{"compound": "regular Si-Si bond with added 2 F near the interface of SiO2 on Si(001) (model 2)", "system": "1.9 Å from interface 1 on the Si side", "method": "r2SCAN", "remark": "one site in one model; one charge is only metastable; the same calculation in HSE06 missed its lab check", "transition level above valence band of Si (+2/0) [eV]": -1.22}